Q: What does DFT (LDA) give for CdHg4SeTe4 (Imm2)?
A: The mean atomic volume is 32.3 Å3/atom.

Q: What does DFT (LDA) give for Rb2InAsBr6 (R-3)?
A: The computed min. direct gap is 0.689 eV.

Q: What does SevenNet-l3i5 (machine-learned potential) give for Ba1 Nb1 O3 (P6_3/mmc)?
A: The bulk modulus is 137 GPa.

Q: What does hybrid DFT (HSE06) give for Ca1 O4 Sb2 (I4/mmm) (remark: doubtful: it includes the strain energy of another functional's geometry)?
A: The heat of formation is -1.63 eV atom⁻¹.

Q: What does MS-B86bl give for Ta1 W2 (Fd-3m)?
A: The heat of formation is 0.08 eV atom⁻¹.

Task: estimate the hybrid DFT (HSE06) result for S3 Se1 Zn4 (P-4m2).
Answer: computed min. direct gap 3.086 eV

Q: What does BEEF-vdW give for Mo1 O3 (Cmcm) (-1% uniaxial strain along [010]) (remark: doubtful: it relaxed to a cell whose proportions differ from the given one's by over 8%)?
A: The strain energy per atom is 0.258 meV/atom and the uniaxial stress (tension positive) is -0.230 GPa.

Q: What does DFT-PBEsol give for chalcopyrite CdSnP2 (+1% biaxial strain in the (100) plane)?
A: The electron effective mass is 0.03 m₀.
When unstrained CdSnP2 (I-42d) is measured, the electron mass is 0.035 m_e (density-of-states).

Q: What does DFT-PBEsol give for LiTaO2 (P3m1) (P3m1 order with 38% unlike pairs)?
A: The electronic DOS in a window of about ±0.4 eV centered on the Fermi energy is 0.253 states/eV per atom and the total-energy difference E − E(ordered P63/mmc) is 291.8 meV/atom.

Q: What does evGW0@r2SCAN give for B8 BaO (-2.4% biaxial strain in the (11-20) plane)?
A: The computed band gap E_g is 3.89 eV.
When unstrained BaO (Fm-3m) is measured, the band gap is 4.2 eV (single crystal).

Q: What does mTASK give for C5H12Cl2N4OZn (P-1) (at 1.5 GPa) (remark: doubtful)?
A: The reciprocal of the direction-averaged inverse hole effective mass is 5.149 m₀.

Task: estimate the PET-OMAD-S (machine-learned potential) result for La1 Pb1 Pd1 (P-6m2).
Answer: softest optical mode frequency at q = 0 (negative if unstable) 51.69 cm-1

Q: What does DFT-PBEsol give for F6 K1 Mn1 V1 (P312) (-1% biaxial strain in the (0001) plane)?
A: The highest spin magnetic moment among all atomic sites is 4.522 μ_B, the strain energy per atom is -0.291 meV/atom and the mean in-plane stress σ_∥ (positive = tensile) is -0.428 GPa.

Q: What does DFT-PBEsol give for Ni1 Rh1 (I4_1/amd)?
A: The mean atomic volume is 12.1 Å3/atom.

Q: What does hybrid DFT (HSE06) give for Au1 F6 P1 (C2/c) (remark: doubtful: it includes the strain energy of another functional's geometry)?
A: The heat of formation is -2.15 eV atom⁻¹.

Task: estimate the vdW-DF result for PSeSN3Cl2 (P-1) (on the lattice of VSeSN3Cl2).
Answer: computed min. direct gap 0.500 eV